Computed values

NbO8V3 (P2/m, monoclinic) was studied in DFT-PBE, where its net magnetic moment μ equals 0.33 μB/atom. Within DFT-PBEsol, Ge2Si9Sn (Cm, monoclinic) is found to have an electron band mass of 0.26 mₑ. Within PET-OMat-S (machine-learned potential), Zn2CdS3 (Cmc21) is found to have an average volume per atom of 22.0 Å3/atom. Within DFT-PBEsol, a (111) slab of In3La (Pm-3m, cubic) (film 8.1 angstroms in thickness) is found to have a work function Φ of 3.58 eV. Within DFT-PBEsol, a (100) slab of ordered In0.8Ga0.2Sb (Imm2, orthorhombic) (film 4.6 angstroms in thickness) is found to have a valence band maximum below the vacuum level of 4.82 eV. Sb-site Mo (Mo_Sb) (site 3 of 3) in BiSbTe2 (P3m1, trigonal) (1 out of 9) was studied in PBE+D3(BJ), where its unit cell dimension a equals 4.330 angstrom, its lattice parameter c equals 23.39 angstrom, its average of the 3 shortest interatomic distances from the doping site equals 2.784 angstrom and its per-atom volume change ΔV/V0 equals -2.002 %. Within DFT-PBEsol, a (11-20) slab of Al2Ni (P-3m1, trigonal) (film 7.0 angstroms in thickness) (remark: doubtful: the k-mesh, or the interpolation on it, may be too coarse) is found to have a near-Fermi-level density of states (DOS, window half-width ≈ 0.2 eV) of 0.541 states/eV per atom. zinc-blende GaSb (F-43m, cubic) was studied in DFT (LDA) (remark: doubtful: it includes the strain energy of another functional's geometry), where its E_form equals -0.11 eV atom⁻¹. In experiments on it, the formation enthalpy is -41.8 kJ/mol (298 K). Within DFT-PBEsol, ordered Al0.5Ga0.5As0.25P0.25Sb0.5 (Pm, monoclinic) is found to have a calculated E_LUMO − E_HOMO of 0.000 eV. Within DFT-PBE, a neutral N vacancy in Ta2NbN3 (R32) (24-atom cell, from the pure elements) (remark: doubtful: it includes the strain energy of another functional's geometry) is found to have a formation enthalpy of 4.63 eV. Within DFT-PBEsol, Pb2STe (R-3m) is found to have a unit cell dimension a of 4.356 angstrom, a lattice parameter c of 21.30 angstrom, a D_calc of 8.173 g/cm³, an average nearest-neighbour interatomic distance of 3.028 angstrom and a shortest interatomic distance of 2.974 angstrom. Within DFT-PBE, Al-site Si (Si_Al) in A15 AlV3 (1 out of 8) is found to have a unit cell dimension a of 4.804 angstrom, an average of the 12 shortest interatomic distances from the doping site of 2.623 angstrom and a per-atom volume change ΔV/V0 of -0.800 %. ordered Mg0.5Cd0.25Zn0.25S (P3m1, trigonal) was studied in SevenNet-0+D3(BJ) (machine-learned potential), where its min. optical phonon freq. at Γ (imag. as negative) equals 39.06 cm-1. S2SeTe3Zn6 (P-4m2, tetragonal) was studied in PET-OMAD-S (machine-learned potential), where its bulk elastic modulus equals 58 GPa. Within PBE+D3(BJ), neutral Ti on the Sn site (Ti_Sn) in Se4SnTi (P-3m1, trigonal) (24-atom supercell, referenced to the pure elements) is found to have a formation enthalpy of -1.86 eV. PbSSnTe (R3m, rhombohedral) was studied in DFT-r2SCAN, where its average volume per atom equals 29.8 Å3/atom.